First-principles data

DFT-PBEsol predicts that perovskite BaTiO3 with 1 Sr for Ba and 1 Zr for Ti in 8 formula units (one quasi-random cell, stress-free, space group R3m, pseudocubic axes a ≤ b ≤ c, single domain at 0 K and fixed strain) (remark: the same calculation in r2SCAN+rVV10 missed its lab check; the cell is polar, so this may be a frozen ferroelectric's response) has an orientationally averaged static dielectric constant of 48.0, a total (electronic + ionic) dielectric constant along a of 48.0, a static κ along the b axis of 48.0 and a zero-frequency relative permittivity for E ∥ c of 48.0.
DFT (r2SCAN) gives monoclinic (P21/c) Hf0.5Zr0.5O2 with Gd on 12.5% of the cation sites and F on 6.25% of the anion sites (stress-free, one quasi-random Hf14Zr14Gd4O60F4 cell) an orientationally averaged static dielectric constant, clamped cell of 18.3, a smallest principal value of ε_r^S (static) of 15.5, an intermediate principal static dielectric constant (strain-clamped) of 19.2 and a maximum principal value of the clamped static dielectric tensor (constant strain) of 20.2.
DFT-PBEsol gives the layered Ruddlesden-Popper perovskite Sr₄Hf₃O₁₀ ((001) epilayer, in-plane strain +2%, space group P21/c, Ruddlesden-Popper prototype axes a ≤ b, monodomain, strain clamped, T = 0 K) (remark: not checked against measurements; the Ruddlesden-Popper cell can't hold tilts that may lower it) an orientationally averaged static dielectric constant of 34.7, a zero-frequency dielectric constant for E ⊥ film plane of 18.8, a total (electronic + ionic) dielectric constant along a of 42.6, a static κ along the b axis of 42.6 and a zero-frequency relative permittivity for E ∥ c of 18.9.
DFT (LDA) gives rock-salt-structured CaO with Ca-site Be substitution (1 in 16 f.u.) (monodomain R3m crystal, stress-free lattice, a ≤ b ≤ c in the pseudocubic frame, fixed-strain values at 0 K) (remark: the same calculation in r2SCAN+rVV10 missed its lab check) an orientationally averaged static dielectric constant of 13.8, a total (electronic + ionic) dielectric constant along a of 13.8, a static κ along the b axis of 13.8 and a zero-frequency relative permittivity for E ∥ c of 13.8.
DFT (LDA) predicts that ferroelectric Pca21-phase Hf₀.₅Zr₀.₅O₂ with uncompensated V_O (3.12% of O sites) (film orientation (001), -2% biaxial strain, Hf₁₆Zr₁₆O₆₂ simulation cell, one quasi-random structure) (remark: not checked against measurements) has an orientationally averaged static dielectric constant, clamped cell of 21.7, a static relative permittivity ε_r along the film normal at constant strain of 22.5, a mean optical dielectric constant of 5.83, a clamped static relative permittivity along a (long axis) of 19.3, a constant-strain static dielectric constant, b-axis component of 23.2 and a static dielectric tensor component ε_33 at fixed strain, with 3 along the polar axis c of 22.5.
hybrid DFT (HSE06) gives monoclinic (P21/c) HfO2 with Al on 12.5% of the cation sites and Mo on 6.25% of the cation sites (stress-free, one quasi-random Hf26Al4Mo2O64 cell) an orientationally averaged static dielectric constant, clamped cell of 19.7, a smallest principal value of ε_r^S (static) of 15.0, an intermediate principal static dielectric constant (strain-clamped) of 19.9 and a maximum principal value of the clamped static dielectric tensor (constant strain) of 24.2.
hybrid DFT (HSE06) gives 6.25 cat.% Al-doped monoclinic (P21/c) ZrO₂ with charge-compensating vacancies on 1.56% of the oxygen sites and the dopants filling consecutive cation planes perpendicular to the c axis of the polar phase (Zr₃₀Al₂O₆₃ supercell, zero stress) an orientationally averaged static dielectric constant, clamped cell of 18.7, a smallest principal value of ε_r^S (static) of 16.3, an intermediate principal static dielectric constant (strain-clamped) of 18.9 and a maximum principal value of the clamped static dielectric tensor (constant strain) of 20.9.
hybrid DFT (HSE06) predicts that Mg/W co-doped tetragonal HfO₂ (P42/nmc) with 6.25% Mg and 6.25% W on the cation sites (zero pressure, one Hf₂₈Mg₂W₂O₆₄ SQS) (remark: the same calculation in r2SCAN+rVV10 missed its lab check; the tetragonal cell is distorted, and is tetragonal only on average; linear only in small fields) has an orientationally averaged static dielectric constant, clamped cell of 47.6, a smallest principal value of ε_r^S (static) of 18.1, an intermediate principal static dielectric constant (strain-clamped) of 42.6 and a maximum principal value of the clamped static dielectric tensor (constant strain) of 82.2.